{"compound": "orthorhombic SrPbHf2O6 (strontium lead hafnium oxide)", "space_group": "Amm2, No. 38", "system": "hafnium-site niobium, 1 out of 6", "method": "HSE06", "unit-cell parameter a [angstrom]": 4.134, "unit-cell parameter b [angstrom]": 8.196, "c [angstrom]": 8.235, "mean distance between the dopant and its 6 nearest neighbours [angstrom]": 2.062, "volume change per atom [%]": -0.424}
{"compound": "In2AlPAs2", "space_group": "P3m1", "system": "Ge substituting for As (site 3 of 4), 1 in 16", "method": "r²SCAN", "unit-cell parameter a [angstrom]": 4.157, "c [angstrom]": 20.56, "mean distance between the dopant and its 4 nearest neighbours [angstrom]": 2.552, "volume change per atom [%]": 0.050}
{"compound": "SrCa2LaIr", "space_group": "P2/m", "system": "Fe substituting for Ir, 1 in 6", "method": "r²SCAN", "unit-cell parameter a [angstrom]": 5.519, "unit-cell parameter b [angstrom]": 5.826, "c [angstrom]": 5.821, "mean distance between the dopant and its 6 nearest neighbours [angstrom]": 2.938, "volume change per atom [%]": 1.059}
{"compound": "monoclinic RbAuCl4 (rubidium gold chloride)", "space_group": "C2/c, No. 15", "system": "chlorine-site selenium (4-fold site), 1 out of 24", "method": "HSE06", "unit-cell parameter a [angstrom]": 12.59, "unit-cell parameter b [angstrom]": 6.068, "c [angstrom]": 10.43, "average distance from the impurity site to its closest neighbour [angstrom]": 2.382, "volume change per atom [%]": 1.525}
{"compound": "orthorhombic BeSnPAs", "space_group": "I2_12_12_1, No. 24", "system": "tin-site indium, 1 out of 10", "method": "r²SCAN", "unit-cell parameter a [angstrom]": 5.513, "unit-cell parameter b [angstrom]": 5.506, "c [angstrom]": 11.07, "mean distance between the dopant and its 4 nearest neighbours [angstrom]": 2.577, "volume change per atom [%]": -0.155}
{"compound": "orthorhombic Ti2As (titanium arsenide)", "space_group": "Pnma, No. 62", "system": "arsenic-site tin, 1 out of 8", "method": "r²SCAN", "unit-cell parameter a [angstrom]": 6.670, "unit-cell parameter b [angstrom]": 3.555, "c [angstrom]": 8.261, "mean distance between the dopant and its 9 nearest neighbours [angstrom]": 2.762, "volume change per atom [%]": 2.455}
{"compound": "Ga5Al3As8", "space_group": "P-4m2", "system": "Zn substituting for Ga (site 2 of 2), 1 in 20", "method": "r²SCAN", "unit-cell parameter a [angstrom]": 8.015, "c [angstrom]": 5.675, "mean distance between the dopant and its 4 nearest neighbours [angstrom]": 2.440, "volume change per atom [%]": -0.080}
{"compound": "CuGeNO", "space_group": "Pmc21", "method": "HSE06", "unit-cell parameter a [angstrom]": 3.072, "unit-cell parameter b [angstrom]": 6.709, "c [angstrom]": 5.235, "ρ_calc [g/cc]": 5.114, "⟨d_NN⟩ [angstrom]": 1.805, "minimum distance between any two atoms [angstrom]": 1.747}
{"compound": "Ruddlesden-Popper Sr3Fe2O7", "system": "oxygen-site hydrogen (site 1 of 3), 1 out of 28", "method": "r²SCAN", "unit-cell parameter a [angstrom]": 3.852, "c [angstrom]": 19.97, "mean distance between the dopant and its 2 nearest neighbours [angstrom]": 1.937, "volume change per atom [%]": 0.452}
{"compound": "orthorhombic ordered In0.75Ga0.25As", "space_group": "Amm2, No. 38", "system": "indium-site cadmium (site 2 of 4), 1 out of 12", "method": "r²SCAN", "unit-cell parameter a [angstrom]": 4.204, "unit-cell parameter b [angstrom]": 16.96, "c [angstrom]": 12.08, "mean distance between the dopant and its 4 nearest neighbours [angstrom]": 2.625, "volume change per atom [%]": -0.194}
{"compound": "monoclinic Mg2Cd2SeTe3", "space_group": "C2, No. 5", "system": "tellurium-site arsenic (site 2 of 3), 1 out of 12", "method": "r²SCAN", "unit-cell parameter a [angstrom]": 9.070, "unit-cell parameter b [angstrom]": 12.53, "c [angstrom]": 9.064, "mean distance between the dopant and its 4 nearest neighbours [angstrom]": 2.623, "volume change per atom [%]": -1.391}
{"compound": "hexagonal YZnGe (yttrium zinc germanide)", "space_group": "P6_3/mmc, No. 194", "system": "zinc-site indium, 25% In-doped", "method": "r²SCAN", "unit-cell parameter a [angstrom]": 4.198, "c [angstrom]": 16.66, "mean distance between the dopant and its 3 nearest neighbours [angstrom]": 2.639, "volume change per atom [%]": 5.272}
{"compound": "triclinic Mg2Cd2HgS5 (magnesium cadmium mercury sulfide)", "space_group": "P1, No. 1", "system": "magnesium-site aluminum (site 2 of 2), 1 out of 6", "method": "r²SCAN", "unit-cell parameter a [angstrom]": 4.106, "unit-cell parameter b [angstrom]": 5.807, "c [angstrom]": 10.84, "mean distance between the dopant and its 4 nearest neighbours [angstrom]": 2.286, "volume change per atom [%]": 0.286}
{"compound": "tetragonal Sc2AgSi2 (scandium silver silicide)", "space_group": "P4/mbm, No. 127", "method": "GGA-PBEsol", "unit-cell parameter a [angstrom]": 6.587, "c [angstrom]": 3.986}
{"compound": "monoclinic ordered MoS0.6Se1.4", "space_group": "Cm, No. 8", "system": "sulfur-site tellurium (site 2 of 3), 16.7% Te-doped", "method": "r2SCAN+D3(BJ)", "unit-cell parameter a [angstrom]": 16.05, "unit-cell parameter b [angstrom]": 3.280, "c [angstrom]": 11.50, "mean distance between the dopant and its 3 nearest neighbours [angstrom]": 2.692, "volume change per atom [%]": 2.350}
{"compound": "hexagonal Sc10Ge3Te3", "space_group": "P-62m, No. 189", "method": "r²SCAN", "unit-cell parameter a [angstrom]": 8.217, "c [angstrom]": 5.829}
{"compound": "monoclinic In2Ga2P3As", "space_group": "Cm, No. 8", "method": "r²SCAN", "unit-cell parameter a [angstrom]": 15.07, "unit-cell parameter b [angstrom]": 4.042, "c [angstrom]": 6.998, "angle β between the conventional lattice vectors a and c [degrees]": 117.7}
{"compound": "V2MoRu3", "space_group": "P4/mmm", "method": "r²SCAN", "unit-cell parameter a [angstrom]": 2.905, "c [angstrom]": 9.828}
{"compound": "Y2IrPd3Ga4", "space_group": "P-4m2", "system": "Zn substituting for Ga (site 2 of 3), 1 in 12", "method": "r²SCAN", "unit-cell parameter a [angstrom]": 4.160, "c [angstrom]": 10.47, "mean distance between the dopant and its 4 nearest neighbours [angstrom]": 2.532, "volume change per atom [%]": -0.065}
{"compound": "tetragonal ScCoFeSi2 (scandium cobalt iron silicide)", "space_group": "I-4m2, No. 119", "system": "iron-site manganese, 1 out of 5", "method": "r²SCAN", "unit-cell parameter a [angstrom]": 3.804, "c [angstrom]": 9.472, "mean distance between the dopant and its 4 nearest neighbours [angstrom]": 2.337, "volume change per atom [%]": 1.146}
{"compound": "trigonal intermetallic Hf3Fe2In3", "space_group": "P31m, No. 157", "system": "indium-site cadmium, 1 out of 9", "method": "r²SCAN", "unit-cell parameter a [angstrom]": 7.253, "c [angstrom]": 3.227, "mean distance between the dopant and its 12 nearest neighbours [angstrom]": 3.036, "volume change per atom [%]": -0.224}
{"compound": "rhombohedral MgPbS2 (magnesium lead sulfide)", "space_group": "R-3m, No. 166", "system": "lead-site gallium, 1 out of 16", "method": "r²SCAN", "unit-cell parameter a [angstrom]": 3.911, "c [angstrom]": 19.78, "mean distance between the dopant and its 6 nearest neighbours [angstrom]": 2.871, "volume change per atom [%]": -0.939}
{"compound": "BaSrAg2Sb2", "space_group": "P-3m1", "method": "r²SCAN", "unit-cell parameter a [angstrom]": 4.822, "c [angstrom]": 8.983}
{"compound": "monoclinic HgZn2STe2", "space_group": "Cm, No. 8", "method": "GGA-PBEsol", "unit-cell parameter a [angstrom]": 7.313, "unit-cell parameter b [angstrom]": 4.229, "c [angstrom]": 10.47, "ρ_calc [g/cc]": 6.343, "⟨d_NN⟩ [angstrom]": 2.518, "mean separation ⟨d⟩ between tellurium and its 4 closest neighbors [angstrom]": 2.683}